Computed values

reaction Ni(CH2CHCH2)(Cp)* → Ni(cyclo[CCHCHCHCH])(CH2CHCH2)* + H* on Al/Ni-terminated NiAl(110) precovered with 3.2 I per nm², periodic surface cell of 0.94 square nanometres
functional: harmonic transition-state theory on optB88-vdW//rev-vdW-DF2
remark: the same calculation in rev-vdW-DF2 missed its lab check on clean surfaces' barriers; the layer rearranges into a higher form than its reference, and a lower one may exist
log10 of the reverse reaction rate per site in s⁻¹ at unit coverages and 300 °C: 2.4

the reaction Ti(NH3)Br4* → Ti(NH3)Br3* + Br* on N/Ti-terminated TiN(100)
functional: harmonic transition-state theory on rev-vdW-DF2
remark: this method missed its lab check on barriers; a lower minimum than the products' lies just after the saddle
log10 of the reverse reaction rate per site in s⁻¹ at unit coverages and 300 °C: 10.2

reaction Al(CH2CHCH2)(N(CH3)2)2* → Al(CH2CHCH2)(N(CH3)2)* + N(CH3)2* on Al/Co-terminated CoAl(110)
functional: harmonic transition-state theory on RPBE//rev-vdW-DF2
log10 of the reverse reaction rate per site in s⁻¹ at unit coverages and 300 °C: 11.0
log10 of the reaction probability per incident gas molecule at 300 °C: -2.3

the reaction Rh(EtCp)(chd)* → Rh(EtCp)* + chd* on Rh(111), chd: 1,3-cyclohexadiene
functional: harmonic transition-state theory on RPBE//rev-vdW-DF2
remark: a much lower path may exist; DFT didn't follow the whole path
log10 of the reverse reaction rate per site in s⁻¹ at unit coverages and 300 °C: -25.1
log10 of the reaction probability per incident gas molecule at 300 °C: -33.4

HCN* → CN* + H* on Al/Sc-terminated Al3Sc(111)
functional: harmonic transition-state theory on optB88-vdW//rev-vdW-DF2
remark: the same calculation in rev-vdW-DF2 missed its lab check on barriers; the surface itself rearranges
log10 of the reverse reaction rate per site in s⁻¹ at unit coverages and 300 °C: 2.9

the reaction CH2NH2* → CHNH2* + H* on Si-terminated hexagonal MoSi2(10-11)
functional: harmonic transition-state theory on optB88-vdW//rev-vdW-DF2
remark: the same calculation in rev-vdW-DF2 missed its lab check on barriers
log10 of the reverse reaction rate per site in s⁻¹ at unit coverages and 300 °C: 6.9

formation of Al(CH3CH(CH2)CH3)2F* and RhF5* from Al(CH3CH(CH2)CH3)2* and RhF6* on the Al/Rh termination of RhAl(110)
functional: harmonic transition-state theory on optB88-vdW//rev-vdW-DF2
remark: the same calculation in rev-vdW-DF2 missed its lab check on barriers; further bonds break past the saddle
log10 of the reverse reaction rate per site in s⁻¹ at unit coverages and 300 °C: -23.0

H loss from CH3CH2CH3* to give CH3CH2CH2* and H* on the Si-terminated (210) facet of TiSi (axis convention b < c < a)
functional: harmonic transition-state theory on RPBE//rev-vdW-DF2
log10 of the reverse reaction rate per site in s⁻¹ at unit coverages and 300 °C: 9.5
log10 of the reaction probability per incident gas molecule at 300 °C: -16.1

AlI4(a) → AlI3(a) + I(a) on the Al-terminated (001) face of θ-CuAl2
functional: harmonic transition-state theory on RPBE//rev-vdW-DF2
log10 of the reverse reaction rate per site in s⁻¹ at unit coverages and 300 °C: 9.2

reaction of adsorbed Al(CH3)3 with adsorbed RuOF4 to form adsorbed Al(CH3)3F and RuOF3 on Ru(0001)
functional: harmonic transition-state theory on rev-vdW-DF2
remark: this method missed its lab check on barriers; a bond is so stretched that an adsorbate may be little more than its pieces; a pose with a barely broken bond is lower; only an estimate, as no saddle converged
log10 of the reverse reaction rate per site in s⁻¹ at unit coverages and 300 °C: -3.8

SiCl3N(CH3)2* → N(CH3)2* + SiCl3* on Si-terminated NbSi2(10-12)
functional: harmonic transition-state theory on RPBE//rev-vdW-DF2
log10 of the reverse reaction rate per site in s⁻¹ at unit coverages and 300 °C: -5.8
log10 of the reaction probability per incident gas molecule at 300 °C: -23.3

surface reaction WBr5* + H* → WBr4* + HBr* on the Si-terminated (112) surface of tetragonal WSi2
functional: harmonic transition-state theory on RPBE//rev-vdW-DF2
remark: the surface itself rearranges
log10 of the reverse reaction rate per site in s⁻¹ at unit coverages and 300 °C: 5.6